First-principles data

[DFT-r2SCAN] Al5PtCa (P4/mmm): interband contribution to ε_2 at 0.5 eV = 26, interband contribution to ε_2 at 0.75 eV = 27, interband contribution to ε_2 at 1 eV = 23, interband contribution to ε_2 at 1.25 eV = 21, interband contribution to ε_2 at 1.5 eV = 28, interband contribution to ε_2 at 2 eV = 27
[DFT-r2SCAN] Ni2ThLa (P21/m): interband contribution to ε_2 at 3 eV = 14, interband contribution to ε_2 at 5 eV = 9.3